{"compound": "CaPd5", "space_group": "P6/mmm", "method": "DFT (PBEsol)", "density of electronic states g(E) within roughly 0.2 eV on either side of the Fermi level [states/eV per atom]": 0.835}
{"compound": "Ge2SbGaTe5", "space_group": "P3m1", "system": "P3m1 order with 10% unlike pairs", "method": "DFT-LDA", "enthalpy of formation [eV atom⁻¹]": -0.10}
{"compound": "PtGe2", "space_group": "I4/mmm", "method": "DFT (PBEsol)", "density of electronic states g(E) within roughly 0.2 eV on either side of the Fermi level [states/eV per atom]": 0.570, "average electron speed at the Fermi level [10⁵ m/s]": 5.873, "total energy with respect to the Pnnm structure [meV per atom]": 367.1}
{"compound": "MgHgSe2", "space_group": "R3m", "system": "(0001)-plane biaxial strain: +1.6%", "method": "MACE-MPA-0 (machine-learned potential)", "average volume per atom [Å³/atom]": 29.6}